- H interstitial near the amorphous Al₂O₃/amorphous InGaZn₄O₇ interface, host a-InGaZn₄O₇, depth from interface 1: 1.2 Å, bonded neighbors: 1 O at q = +1, 1 In at q = -1: TASK (remark: one site in one model; a metastable level in HSE06; the glass itself may hold the carrier; the same calculation in HSE06 missed its lab check) ε(0/-1) − E_VBM, a-InGaZn₄O₇ 0.75 eV
- vacant O site near the boundary between non-crystalline HfO₂ and non-crystalline InGaZn₄O₇, 0.2 Å into the a-HfO₂ from interface 1: HISS (remark: one site in one model; one charge is only metastable; includes a wider rearrangement of the stack; the same calculation in HSE06 missed its lab check) ε(+1/0) − E_VBM, a-InGaZn₄O₇ 4.39 eV